First-principles data

compound, case, theory, remark, "IE shift vs. bare film (from bulk E_v, avg. of both faces) [eV]"
vacuum-separated Hf0.5Zr0.5O2 (100) slab containing 6 cation planes and constructed from the antipolar orthorhombic structure (space group Pbca), "indices based on a 10.0 × 5.2 × 5.1 Å unit cell, layered Hf/Zr ordering, 3 adsorbed H2O per face, 27 Å² surface cell", one-shot HSE06 on r2SCAN+rVV10 orbitals and geometries, not checked against measurements; the bare film is only metastable; some molecules are loosely bound and turn easily; sensitive to the arrangement of H, -1.33
vacuum-separated ZrO2 (100) slab containing 6 cation planes and constructed from the antipolar orthorhombic structure (space group Pbca), "indexed in a 10.1 × 5.3 × 5.1 Å basis, double-sided HCl adsorption, 1 per side per 27 Å² cell", HSE06 on r2SCAN+rVV10 geometries, not checked against measurements; the bare film is only metastable; sensitive to the arrangement of H, 0.64